Simulation summary

compound & symmetry & theory & remark & c-axis resistivity due to electron-phonon scattering at 300 K [μΩ cm] & λ$_{ep}$ \\
\hline
trigonal FNa$_2$ & P$\bar{3}$m1, #164 & PBEsol & doubtful & 197.8 & 0.126 \\